Compound & Space group & Method & Remark & Top optical phonon [cm⁻¹] \\
\hline
InGa2PSb2 & Cm & r2SCAN & without LO-TO splitting & 341 \\
VSbO$_{5}$ & C2/c & PBEsol & without LO-TO splitting & 929 \\